Calculated properties

amorphous InGaZnO4, Zn atom (bonded to 4 O; 2.80 Å from the defect) at an O vacancy holding one H (charge +1; as H on metal; the missing O was bonded to 1 In and 3 Zn; nearest metals Zn at 1.9 Å, Zn at 2.0 Å, In at 2.0 Å, Zn at 2.8 Å and Zn at 3.3 Å) | DFT (r2SCAN) (remark: such values missed their lab check; a learned potential made the glass; includes a lasting rearrangement of the glass) | C_Q (e²qQ/h) of ⁶⁷Zn: -16.5 MHz | asymmetry ηQ of the quadrupole coupling tensor: 0.77